DFT results

PBEsol on HSE06 geometries predicts that the Si$_{\mathrm{Hf}}$–V$_{\mathrm{O}}$ complex in HfO$_{2}$ (hafnium oxide) (Pca2$_{1}$, no. 29) (q = -1, S = 1/2, 3-fold coordinated O site with a mean Hf–O distance of 2.10 Å, approximate C1 symmetry) (remark: the electron may be partly the host's own) has a net spin on all the Hf atoms of 0.23 electrons, a net spin on all the O atoms of 0.33 electrons and a net spin on all the Si atoms of 0.44 electrons.
DD-PBE0 on HSE06 geometries gives Mg on Hf's site next to Y on Hf's site in HfZrO4 (Pc) (polar orthorhombic phase, Hf and Zr in alternate (001) planes, charge 0, spin 1/2, about C1 symmetry) (remark: a lower, rearranged state exists) a net spin on all the Hf atoms of -0.01 electrons, a net spin on all the Mg atoms of 0.00 electrons, a net spin on all the O atoms of 1.03 electrons, a net spin on all the Y atoms of 0.00 electrons and a net spin on all the Zr atoms of -0.02 electrons.